MgPtIn₄ (I4/mcm, no. 140), (1 0 0) surface, 6.9 Å thin film by r2SCAN => work function Φ 4.02 eV
Zr2Ir2NiCuAl2 (P-4m2), neutral Ir-on-Al antisite, 32-atom cell, from the pure elements by LDA (remark: doubtful: it includes the strain energy of another functional's geometry) => formation energy 1.41 eV
PtAu₂ (P3̄m1, no. 164), (101̄0) surface, 12.2 Å thin film by PBEsol => work function Φ 5.35 eV
TiMoSi (Pnma) by HISS => calculated band-gap energy 0.00 eV
antifluorite Li₂S, (1 1 0) surface, 10.1 Å thin film by SevenNet-0 (machine-learned potential) => surface formation energy 0.45 J/m²
CrTiHfN3 (P3m1), neutral Cr vacancy, 24-atom cell, from the pure elements by MACE-MPA-0 (machine-learned potential) (remark: not the ground state) => formation energy 0.66 eV
In₇N₃P₃As (Cm, no. 8), Si_P center (site 1 of 3), 1 in every 6 substituted by HSE06 => D(E) averaged from about 0.4 eV below to about 0.4 eV above EF 0.072 states/eV per atom
ordered TaMo₀.₅W₀.₅Se₄ (Pm, no. 6) by PET-MAD-S 1.6 (machine-learned potential) (remark: doubtful: it includes the strain energy of another functional's geometry) => ΔHf -0.79 eV per atom
rutile SnO₂ (P4₂/mnm, no. 136), Pd_Sn center, with 12.5% palladium by r2SCAN+D3(BJ)-ATM => calculated largest eigenvalue gap in the neighborhood of the Fermi level 1.445 eV, calculated ε(lowest unoccupied) − ε(highest occupied) 1.445 eV; vs expt.: undoped SnO2 (P42/mnm): band gap = 3.5 eV (approximate)
Ir₂AuSi₂ (I4/mmm, no. 139), Sb_Si center, 1 in every 18 substituted by r2SCAN => D(E) averaged from about 0.4 eV below to about 0.4 eV above EF 0.184 states/eV per atom
V₈Au (I4/mmm, no. 139), (1 0 1) surface, 11.6 Å thin film by vdW-DF-C09 (remark: doubtful: it includes the strain energy of another functional's geometry) => surface formation energy 3.10 J/m²
Sb₂OS₂ (Cmc2₁, no. 36), (1 1 0) surface, 7.4 Å thin film by vdW-DF-cx => VBM depth below vacuum 5.73 eV